Compound & Symmetry & Case & Method & Result \\
\hline
orthorhombic Ga$_{2}$BaSb$_{2}$ & #62 & cobalt at an interstitial site & the study of a defect (r2SCAN+rVV10, against HSE06's band edges) & defect formation energy for a midgap Fermi level, minimized over the allowed atomic chemical potentials 1.69 eV; midgap interstitial formation energy E$_{form}$ relative to the elemental phase 1.56 eV \\
orthorhombic TaZn$_{2}$N$_{3}$ & #36 & cobalt at an interstitial site & the study of a defect (r2SCAN, against HSE06's band edges) & defect formation energy for a midgap Fermi level, minimized over the allowed atomic chemical potentials 3.16 eV; midgap interstitial formation energy E$_{form}$ relative to the elemental phase 2.51 eV \\
Sc2GeTe4 & C2/m & P on Te's site & the study of a defect (r2SCAN+rVV10, against HSE06's band edges) & defect formation energy for a midgap Fermi level, minimized over the allowed atomic chemical potentials 0.62 eV; ΔH$_{f}$ of the defect at E$_{F}$ = E$_{VBM}$ + E$_{g}$/2 on its energetically preferred site, in its most favorable growth limit 0.62 eV \\
CO2 & Pa-3 & N on O's site & the study of a defect (r2SCAN+rVV10, against HSE06's band edges) & defect formation energy for a midgap Fermi level, minimized over the allowed atomic chemical potentials 3.85 eV \\
monoclinic Ir$_{3}$Si$_{5}$ & #14 & hydrogen at an interstitial site & the study of a defect (r2SCAN, against HSE06's band edges) & defect formation energy for a midgap Fermi level, minimized over the allowed atomic chemical potentials 1.54 eV \\
orthorhombic ScYO$_{3}$ & #73 & phosphorus at an interstitial site & the study of a defect (r2SCAN, against HSE06's band edges) & defect formation energy for a midgap Fermi level, minimized over the allowed atomic chemical potentials 2.82 eV; midgap interstitial formation energy E$_{form}$ relative to the elemental phase 2.75 eV \\
orthorhombic Al$_{2}$YN$_{3}$ & #36 & silver at an interstitial site & the study of a defect (r2SCAN, against HSE06's band edges) & defect formation energy for a midgap Fermi level, minimized over the allowed atomic chemical potentials 4.84 eV; midgap interstitial formation energy E$_{form}$ relative to the elemental phase 4.84 eV \\
CdZn4Te4Se & Imm2 & Cr on Zn's site & the study of a defect (r2SCAN+rVV10, against HSE06's band edges) & defect formation energy for a midgap Fermi level, minimized over the allowed atomic chemical potentials 0.92 eV; ΔH$_{f}$ of the defect at E$_{F}$ = E$_{VBM}$ + E$_{g}$/2 on its energetically preferred site, in its most favorable growth limit 0.92 eV \\